DFT results

1. tetragonal Al4Fe3Mn [I4/mmm, tetragonal]: DFT (r2SCAN) mass density 5.35 g/cm³, energy relative to the most stable decomposition products 72 meV per atom, atomization energy per atom 4.15 eV/atom, total DOS at the Fermi energy 0.45 per eV per atom
2. Al36(CN)N35 [Cm]: DFT (r2SCAN) mass density 3.25 g/cm³, atomization energy per atom 5.76 eV/atom
3. orthorhombic Ga5Ni3La2 [Ibam, orthorhombic]: DFT (r2SCAN) mass density 7.48 g/cm³, energy relative to the most stable decomposition products 18 meV per atom, atomization energy per atom 4.22 eV/atom, total DOS at the Fermi energy 0.47 per eV per atom
4. KNa2GdBr6 [R3]: DFT (r2SCAN) mass density 3.58 g/cm³, energy relative to the most stable decomposition products 15 meV per atom, atomization energy per atom 3.47 eV/atom